amorphous InGaZnO₄, O atom (bonded to 1 Ga and 3 Zn; 3.23 Å from the defect) at an O vacancy holding one H (charge +1; as H on metal; the missing O was bonded to 2 In, 1 Ga and 1 Zn; nearest metals In at 2.0 Å, Zn at 2.1 Å, Ga at 2.2 Å, In at 2.8 Å and Zn at 3.2 Å)
functional: r²SCAN
remark: not checked against measurements; a learned potential made the glass; without the cell's charged background, about 0.2 eV higher per unit of positive charge; with the core hole its sign may differ
initial-state O 1s core-level binding energy shift relative to the O average in the defect-free film: 0.34 eV
initial-state O 1s core-level shift (CLS) from the same atom's binding energy in the pristine structure: 0.16 eV